r2SCAN+U run on Cl6MoTl2 (No. 139) finished: ρ_calc = 4.86 g/cc